* Mg2Pb3S3Se2 (R-3m): DFT-PBEsol hole effective mass mh* harmonically averaged over directions 0.231 mₑ
* PtNi2Al (I-4m2): DFT-PBEsol longitudinal acoustic velocity (polycrystalline average) 5.266 km s⁻¹, shear sound speed (polycrystalline) 2.592 km s⁻¹, Debye temperature (elastic) 375.9 K
* In4NPSbAs (I-4): PET-OMat-S (machine-learned potential) shear sound speed (polycrystalline) 2.249 km s⁻¹, Debye temperature (elastic) 252.0 K
* intermetallic Mg6Pd2Cu (P-3m1): PET-MAD-S 1.6 (machine-learned potential) B0 62 GPa
* calcium magnesium selenide CaMgSe2 (R3m): DFT (LDA) average volume per atom 22.2 Å³/atom
* ruthenium germanide RuGe2 (C2/m): hybrid DFT (HSE06) lowest zone-center optical phonon frequency (negative if imaginary) 127.8 cm-1
* intermetallic ZrTaNb (I4mm): DFT-PBEsol (remark: without LO-TO splitting) ω_max(Γ) 184 cm-1
* ZnCdHgSe2Te (Cm): DFT (r2SCAN) average volume per atom 28.8 Å³/atom
* Li3SO4F (P-43m): HSE03+SOC hole effective mass mh* harmonically averaged over directions 5.563 mₑ, highest Γ-point phonon frequency of the simulation cell 1162 cm-1
* ordered ZnS0.25Te0.75 (R3m): DFT (r2SCAN) formation energy per atom -0.62 eV atom⁻¹
* intermetallic PdPtAuCu2 (Cm), at 5 GPa: hybrid DFT (HSE06) average volume per atom 14.0 Å³/atom
* ordered PtS1.25Te0.75 (P3m1): rVV10 average volume per atom 22.7 Å³/atom